Computed values

At the r²SCAN level, AlB3Sb4 (space group R3m) shows an electronic density of states near the Fermi level (within about 0.2 eV) of 0.084 states/eV per atom.